Computed values

formula	symmetry	system	functional	remark	vacancy–solute binding energy, positive for attraction [eV]
Ti2AlN	P63/mmc, #194	Rh diffusion via vacancies, replacing aluminum, with an aluminum-site vacancy as its partner	RPBE on r2SCAN geometries	not checked against measurements	-0.04